Calculations on orthorhombic Pb5Tl7 in Pmm2, orthorhombic with the Boltzmann equation for a metal (on r2SCAN's electron-phonon coupling, with PBEsol's spin-orbit correction) yield an electron λ_mfp (300 K, r2SCAN, any SOC correction applied) of 3.2 nm, a ρ_ph(300 K) from r2SCAN with any SOC correction of 59.84 μΩ·cm, a r2SCAN resistivity of a square wire of width 8 nm at room temperature, including any spin-orbit correction of 70.3 μΩ·cm, a r2SCAN Drude scattering time τ of electrons at room temperature, including any SOC correction of 3.0 fs, a maximum-to-minimum directional resistivity ratio of 1.08 and a phonon-limited electrical resistivity at room temperature in the lowest-resistivity direction of 58.35 μΩ·cm. With r2SCAN+rVV10, we obtain for an orthorhombic AgCdO4V(001) slab in Pnma, orthorhombic a specific surface energy of 0.9 J/m2. With r2SCAN, we obtain for cubic Ir2MgW in Fm-3m, cubic a modulus of elasticity in shear of 63 GPa and a Young's modulus of 174 GPa. With r2SCAN, we obtain for FeNi7 in Fm-3m a formation energy from the elements of -0.1 eV atom⁻¹.